Simulation summary

1. NaLiAl₂O₄ in R-3m, No. 166: r²SCAN+U ΔSCF Stokes shift of Eu²⁺ 0.23 eV, depth of Eu²⁺'s 5d level below the conduction band 1.69 eV
2. NaLi₃I₄ in Pm-3m, No. 221: r²SCAN+U ΔSCF Stokes shift of Eu²⁺ 0.09 eV, depth of Eu²⁺'s 5d level below the conduction band 1.40 eV
3. K₄Ca(CN₂)₃ in Im-3m, No. 229: r²SCAN+U ΔSCF Stokes shift of Eu²⁺ 0.28 eV
4. NaBaH3 in Pm-3m: r²SCAN+U ΔSCF Stokes shift of Eu²⁺ 0.97 eV, depth of Eu²⁺'s 5d level below the conduction band 0.26 eV
5. NaLi₃Se₂ in P-4m2, No. 115: r²SCAN+U ΔSCF Stokes shift of Eu²⁺ 0.28 eV, depth of Eu²⁺'s 5d level below the conduction band 0.74 eV